CdHgSTe (P-4m2) / DFT-r2SCAN / formation energy per atom: -0.4 eV/atom